Simulation summary

Calculations on a neutral Pt vacancy (site 2 of 3) in Pt5Sn (Cmmm) (36-atom cell, Sn-rich) with MACE-MPA-0 (machine-learned potential) yield a formation enthalpy of 0.66 eV. With hybrid DFT (HSE06), we obtain for a neutral Ni-on-Cu antisite (site 2 of 4) in Pt2NiCu9 (Cmmm) (24-atom cell, from the pure elements) (remark: doubtful: it includes the strain energy of another functional's geometry) a formation enthalpy of 0.57 eV. Calculations on neutral interstitial Cs in TiCs2Sb2 (Ibam) (30-atom supercell, referenced to the pure elements) with hybrid DFT (HSE06) (remark: doubtful: it includes the strain energy of another functional's geometry) yield a formation enthalpy of 0.05 eV. With DFT (r2SCAN), we obtain for a neutral Se-site vacancy (next to 1 Ga and 2 In) in a sheet of Ga3InSe3S (32-atom supercell, referenced to the pure elements) a formation enthalpy of 1.98 eV. With PET-OMAD-S (machine-learned potential), we obtain for neutral interstitial Al in AlInLa14 (P4/mmm) (32-atom supercell, referenced to the pure elements) a formation enthalpy of -0.37 eV. With PET-OMat-S (machine-learned potential), we obtain for neutral antisite Ga on the S sublattice (site 1 of 2) in GaY4AsS2 (P2/m) (32-atom supercell, referenced to the pure elements) a formation enthalpy of 3.48 eV. With DFT (r2SCAN), we obtain for a neutral Cu-site vacancy (9-fold site) in Cu3MgSr3 (P21/m) (28-atom supercell, referenced to the pure elements) a formation enthalpy of 0.07 eV. With DFT (LDA), we obtain for neutral antisite Al on the Ge sublattice in AlLa2Ge2 (P4/mbm) (30-atom supercell, referenced to the pure elements) (remark: doubtful: it includes the strain energy of another functional's geometry) a formation enthalpy of 0.58 eV. Calculations on a neutral H interstitial in Pb4Se3Te (I4/mmm) (40-atom cell, from the pure elements) with MS1 (remark: doubtful: it includes the strain energy of another functional's geometry) yield a formation enthalpy of 0.92 eV. With PET-OMat-S (machine-learned potential), we obtain for a neutral Rb-site vacancy (site 3 of 3) in BiRb3F6 (R3) (30-atom supercell, referenced to the pure elements) a formation enthalpy of 4.30 eV. With DFT (r2SCAN), we obtain for a neutral Rb-site vacancy (7-fold site) in Rb2TeSe2 (Cc) (30-atom supercell, referenced to the pure elements) a formation enthalpy of 2.93 eV. With rMS-RPBEl, we obtain for a neutral O vacancy (site 1 of 2) in Ba2CuBiO6 (I4/mmm) (40-atom cell, from the pure elements) (remark: doubtful: it includes the strain energy of another functional's geometry) a formation enthalpy of 0.14 eV. With SevenNet-l3i5 (machine-learned potential), we obtain for a neutral La-site vacancy (next to 1 Ge and 5 Se) in La5GeSe4 (I4/m) (30-atom supercell, referenced to the pure elements) a formation enthalpy of 2.53 eV. Calculations on neutral interstitial Se in Zr2Hf3S9Se (P3m1) (45-atom supercell, referenced to the pure elements) with SevenNet-0 (machine-learned potential) (remark: doubtful: it includes the strain energy of another functional's geometry) yield a formation enthalpy of 1.47 eV. With hybrid DFT (HSE06), we obtain for a neutral Cu vacancy in a sheet of Cu2SnCl6 (36-atom cell, from the pure elements) (remark: doubtful: it includes the strain energy of another functional's geometry) a formation enthalpy of 1.06 eV. Calculations on a neutral S-site vacancy (site 5 of 6) in VWS3Te (P3m1) (36-atom supercell, referenced to the pure elements) with r2SCAN+D3(BJ) (remark: doubtful: it includes the strain energy of another functional's geometry) yield a formation enthalpy of 1.38 eV.